{"compound": "elementary step Mo(PF3)5* + * → Mo(PF3)4* + PF3* on tetragonal MoSi2(112) with Si termination", "method": "harmonic transition-state theory on r2SCAN+rVV10//rev-vdW-DF2", "remark": "the same calculation in rev-vdW-DF2 missed its lab check on barriers; the surface itself rearranges", "log10 of the backward rate constant in s⁻¹ (300 °C, per site at unit coverages)": 0.9}
{"compound": "reaction of Si3H8* with F* to form SiH3SiH2SiH2* and HF* on Si-terminated C49-TiSi2(021) (cell with a < c < b)", "method": "harmonic transition-state theory on optB88-vdW//rev-vdW-DF2", "remark": "the same calculation in rev-vdW-DF2 missed its lab check on barriers; the surface itself rearranges; a lower path, on which other bonds change too, may exist; a much lower path may exist", "log10 of the backward rate constant in s⁻¹ (300 °C, per site at unit coverages)": 0.5}
{"compound": "detachment of acac from BH in BHOC(CH3)(CHC(CH3)(O))* on Rh(211), with both fragments remaining adsorbed", "system": "acac: acetylacetonate", "method": "harmonic transition-state theory on optB88-vdW//rev-vdW-DF2", "remark": "the same calculation in rev-vdW-DF2 missed its lab check on barriers; further bonds break past the saddle", "log10 of the backward rate constant in s⁻¹ (300 °C, per site at unit coverages)": 6.7}
{"compound": "MoO2I2(ads) → MoOI2(ads) + O(ads) on the Mo(111) surface", "method": "harmonic transition-state theory on optB88-vdW//rev-vdW-DF2", "remark": "the same calculation in rev-vdW-DF2 missed its lab check on barriers; a bond is so stretched that an adsorbate may be little more than its pieces; a lower minimum than the products' lies just after the saddle; it probably has a faster way to split", "log10 of the backward rate constant in s⁻¹ (300 °C, per site at unit coverages)": 8.8}
{"compound": "reaction of adsorbed NH3 with adsorbed I to form adsorbed NH2 and HI on the Si-terminated (210) surface of TiSi (lattice constants b < c < a)", "method": "harmonic transition-state theory on optB88-vdW//rev-vdW-DF2", "remark": "the same calculation in rev-vdW-DF2 missed its lab check on barriers", "log10 of the backward rate constant in s⁻¹ (300 °C, per site at unit coverages)": 11.5}
{"compound": "reaction B2* → 2 B* on Ni-terminated δ-Ni2Si(100) (axes b < a < c)", "method": "harmonic transition-state theory on RPBE//rev-vdW-DF2", "remark": "the saddle has no imaginary mode on a rigid slab; the surface itself rearranges; a lower minimum than the products' lies just after the saddle", "log10 of the backward rate constant in s⁻¹ (300 °C, per site at unit coverages)": 12.5}
{"compound": "elementary step Al(CH3)3I* + ScI2* → Al(CH3)2I* + Sc(CH3)I2* on Al/Sc-terminated Al3Sc(111)", "method": "harmonic transition-state theory on optB88-vdW//rev-vdW-DF2", "remark": "the same calculation in rev-vdW-DF2 missed its lab check on barriers; the saddle is only one stage's, and another may be higher; DFT didn't follow the whole path", "log10 of the backward rate constant in s⁻¹ (300 °C, per site at unit coverages)": 6.8}
{"compound": "bond scission of adsorbed SiCl3N(CH3)2 that gives N(CH3)2* and SiCl3* on the Si-terminated (10-12) surface of TaSi2", "method": "harmonic transition-state theory on RPBE//rev-vdW-DF2", "log10 of the backward rate constant in s⁻¹ (300 °C, per site at unit coverages)": -6.1, "log10 of the reaction probability per collision from the gas (300 °C)": -23.5}
{"compound": "the reaction Al(CH3)2Cl* + TiF4* → Al(CH3)2ClF* + TiF3* on Al-terminated γ-TiAl(110)", "method": "harmonic transition-state theory on RPBE//rev-vdW-DF2", "remark": "may include the slab's own magnetism; a much lower path may exist", "log10 of the backward rate constant in s⁻¹ (300 °C, per site at unit coverages)": 1.0}
{"compound": "elementary step CO2* + * → CO* + O* on NbSi2(10-12) with Si termination", "method": "harmonic transition-state theory on RPBE//rev-vdW-DF2", "remark": "the surface itself rearranges", "log10 of the backward rate constant in s⁻¹ (300 °C, per site at unit coverages)": -4.1}
{"compound": "reaction Ir(MeCp)(chd)* + O* → Ir(cyclo[C(CH2)CHCHCHCH])(chd)* + OH* on Ir(211)", "system": "chd: 1,3-cyclohexadiene", "method": "harmonic transition-state theory on RPBE//rev-vdW-DF2", "remark": "a pose with a barely broken bond is lower", "log10 of the backward rate constant in s⁻¹ (300 °C, per site at unit coverages)": -14.0}
{"compound": "elementary step SiClOH* + * → OH* + SiCl* on tetragonal WSi2(112) with Si termination", "method": "harmonic transition-state theory on RPBE//rev-vdW-DF2", "remark": "a lower minimum than the products' lies just after the saddle", "log10 of the backward rate constant in s⁻¹ (300 °C, per site at unit coverages)": 6.3}
{"compound": "surface reaction CH3C_ads → CH3_ads + C_ads at the Al-terminated (110) surface of Al3Ti", "method": "harmonic transition-state theory on optB88-vdW//rev-vdW-DF2", "remark": "the same calculation in rev-vdW-DF2 missed its lab check on barriers; a lower minimum than the products' lies just after the saddle", "log10 of the backward rate constant in s⁻¹ (300 °C, per site at unit coverages)": 2.3}
{"compound": "reaction Al(acac)Cl2* → AlCl2* + acac* on Al-terminated θ-CuAl2(001)", "system": "acac: acetylacetonate", "method": "harmonic transition-state theory on optB88-vdW//rev-vdW-DF2", "remark": "the same calculation in rev-vdW-DF2 missed its lab check on barriers; the surface itself rearranges; DFT didn't follow the whole path", "log10 of the backward rate constant in s⁻¹ (300 °C, per site at unit coverages)": 6.0}
{"compound": "bond-breaking step that turns adsorbed OSiO into adsorbed SiO plus oxygen adatom on Al/Ir-terminated IrAl(110)", "method": "harmonic transition-state theory on rev-vdW-DF2", "remark": "this method missed its lab check on barriers; a pose that displaces a surface atom is lower", "log10 of the backward rate constant in s⁻¹ (300 °C, per site at unit coverages)": 8.6}
{"compound": "reaction Mo((CH3)3CN)* → MoN* + CH3C(CH3)CH3* on Mo/N-terminated β-Mo2N(001)", "method": "harmonic transition-state theory on rev-vdW-DF2", "remark": "this method missed its lab check on barriers; the barrier may be too low, as DFT didn't follow the whole path", "log10 of the backward rate constant in s⁻¹ (300 °C, per site at unit coverages)": 0.2}
{"compound": "decomposition of adsorbed CNH2 to adsorbed NH2 and adsorbed atomic carbon on Ni/Si-terminated NiSi(111)", "method": "harmonic transition-state theory on optB88-vdW//rev-vdW-DF2", "remark": "the same calculation in rev-vdW-DF2 missed its lab check on barriers; the surface itself rearranges", "log10 of the backward rate constant in s⁻¹ (300 °C, per site at unit coverages)": 1.0}
{"compound": "the reaction PtCl2(CO)2* + Si* → PtCl(CO)2* + SiCl* on Si-terminated PtSi(011) (axes b < a < c)", "method": "harmonic transition-state theory on optB88-vdW//rev-vdW-DF2", "remark": "the same calculation in rev-vdW-DF2 missed its lab check on barriers; a bond is so stretched that an adsorbate may be little more than its pieces; the saddle has no imaginary mode on a rigid slab", "log10 of the backward rate constant in s⁻¹ (300 °C, per site at unit coverages)": 1.9}
{"compound": "the reaction Co(tmeda)Cl2* + AlI3* → Co(tmeda)Cl* + AlClI3* on Al/Co-terminated CoAl(110)", "system": "tmeda: tetramethylethylenediamine", "method": "harmonic transition-state theory on optB88-vdW//rev-vdW-DF2", "remark": "the same calculation in rev-vdW-DF2 missed its lab check on barriers; only an estimate, as no saddle converged; further bonds break past the saddle", "log10 of the backward rate constant in s⁻¹ (300 °C, per site at unit coverages)": 11.5}
{"compound": "the reaction Al(N(CH3)2)I* → AlI* + N(CH3)2* on Al-terminated Al3Ta(110)", "method": "harmonic transition-state theory on r2SCAN+rVV10//rev-vdW-DF2", "remark": "the same calculation in rev-vdW-DF2 missed its lab check on barriers; the surface itself rearranges", "log10 of the backward rate constant in s⁻¹ (300 °C, per site at unit coverages)": 9.1}
{"compound": "SiH2F(ads) → SiHF(ads) + H(ads) on the Ru(0001) surface", "method": "harmonic transition-state theory on rev-vdW-DF2", "remark": "this method missed its lab check on barriers; a bond is so stretched that an adsorbate may be little more than its pieces", "log10 of the backward rate constant in s⁻¹ (300 °C, per site at unit coverages)": 11.3}
{"compound": "elementary step RuCl4* + * → RuCl3* + Cl* on RuAl(100) with Al termination", "method": "harmonic transition-state theory on RPBE//rev-vdW-DF2", "remark": "a bond is so stretched that an adsorbate may be little more than its pieces", "log10 of the backward rate constant in s⁻¹ (300 °C, per site at unit coverages)": 3.3}
{"compound": "Ta(NH2)Cl4* → TaCl4* + NH2* on the N-terminated ε-TaN(10-11) surface", "method": "harmonic transition-state theory on optB88-vdW//rev-vdW-DF2", "remark": "the same calculation in rev-vdW-DF2 missed its lab check on barriers", "log10 of the backward rate constant in s⁻¹ (300 °C, per site at unit coverages)": 1.0}
{"compound": "MoF5(a) + Si(a) → MoF4(a) + SiF(a) on Mo3Si(110) (Si-terminated)", "method": "harmonic transition-state theory on optB88-vdW//rev-vdW-DF2", "remark": "the same calculation in rev-vdW-DF2 missed its lab check on barriers; a bond is so stretched that an adsorbate may be little more than its pieces; the path may rise further; only an estimate, as no saddle converged", "log10 of the backward rate constant in s⁻¹ (300 °C, per site at unit coverages)": -0.1}
{"compound": "BHCl(ads) → BCl(ads) + H(ads) on the Ni(111) surface", "method": "harmonic transition-state theory on RPBE//rev-vdW-DF2", "log10 of the backward rate constant in s⁻¹ (300 °C, per site at unit coverages)": 9.8}
{"compound": "SiH2SiH2* → 2 SiH2* step on a slab of RuSi(110) (CsCl prototype) terminated by Ru/Si", "method": "harmonic transition-state theory on RPBE//rev-vdW-DF2", "log10 of the backward rate constant in s⁻¹ (300 °C, per site at unit coverages)": 7.4}
{"compound": "dissociation of adsorbed SiH2I2 into adsorbed SiHI2 and an adsorbed H atom on Si-terminated MnP-type RhSi(011) (axes b < a < c)", "method": "harmonic transition-state theory on RPBE//rev-vdW-DF2", "remark": "it probably has a faster way to split; the saddle is mainly another motion than the bond's breaking", "log10 of the backward rate constant in s⁻¹ (300 °C, per site at unit coverages)": 1.8, "log10 of the reaction probability per collision from the gas (300 °C)": -6.7}
{"compound": "bond-breaking step that turns adsorbed H2O into adsorbed OH plus hydrogen adatom on Co/Si-terminated CoSi(100)", "method": "harmonic transition-state theory on r2SCAN+rVV10//rev-vdW-DF2", "remark": "the same calculation in rev-vdW-DF2 missed its lab check on barriers; the energy of spin polarization is rev-vdW-DF2's; the slab's lower magnetic state isn't used", "log10 of the backward rate constant in s⁻¹ (300 °C, per site at unit coverages)": 1.4}